Compound  Case  Theory  Remark  Harmonic wavenumber of the band's lowest mode [cm-1]  Harmonic wavenumber of the band's highest mode [cm-1]
clean Ir(111)  band of the antisymmetric N-C stretch of CH3 bonded to N (mixed with the rock of CH3 bonded to N; the lower in wavenumber of 2 such; 3 modes per cell) at the reacting site after the step Hf(NMe2)4 → Hf(NMe2)3* + NMe2*, A_cell = 1.0 nm²  r²SCAN+rVV10  such values missed their lab check in r2SCAN+rVV10; the product may have lower forms  1014  1037